A Pb-for-In substitution (Pb_{In}) in Al3InPAs3 (#25) (1 of 4 replaced) was studied in PBEsol, where its substitution energy equals 1.42 eV. Within r²SCAN, YO (R-3m) is found to have a V/N of 18.1 A^3/atom.